First-principles data

r²SCAN+SOC run on GaAu3Mn [Cmcm] finished: μ_orb of Mn (spins ∥ c) = 0.001 μ_B, μ_orb of Ga (spins ∥ c) = 0.004 μ_B, Mn orbital moment for magnetization along the a axis = 0.002 μ_B, Ga orbital moment for magnetization along the a axis = 0.002 μ_B
r²SCAN+U run on IrNiCu2O6 [P1] finished: Ir quadrupolar coupling magnitude = 110 MHz, highest-frequency Ir NQR line = 60.7 MHz
r²SCAN+rVV10 run on TlAuBr6 [P-1], 197Au Mössbauer spectrum finished: quadrupole splitting (QS) at the Au site = 0.69 mm/s, Au-site Vzz = 6.50 ×10²¹ V/m², quadrupole asymmetry parameter for gold = 0.06
r2SCAN run on Ti2PtCu2AuZn2 [P-4m2] finished: Au-site Vzz = -0.71 ×10²¹ V/m², quadrupole asymmetry parameter for gold = 0.00, Au quadrupolar coupling magnitude = 9.46 MHz, highest-frequency Au NQR line = 4.73 MHz
r2SCAN run on AuSrBa [Pbca] finished: Au-site Vzz = -8.00 ×10²¹ V/m², quadrupole asymmetry parameter for gold = 0.52, Au quadrupolar coupling magnitude = 106 MHz, highest-frequency Au NQR line = 55.3 MHz
r²SCAN+SOC run on MnRbAs [P4/nmm] finished: μ_orb of Mn (spins ∥ c) = 0.017 μ_B, Mn orbital moment for magnetization along the a axis = 0.012 μ_B
r2SCAN run on OsLi2O4 [P-1] finished: Os-site Vzz = 22.6 ×10²¹ V/m², quadrupole asymmetry parameter for osmium = 0.78, Os quadrupolar coupling magnitude = 469 MHz, highest-frequency Os NQR line = 257 MHz
r2SCAN run on PtMnAgO6 [C2/c] finished: DOS at EF = 0.53 per eV per atom, Sommerfeld constant without mass enhancement = 11.25 mJ/(mol K²), Fermi-level DOS including spin-orbit effects = 0.53 per eV per atom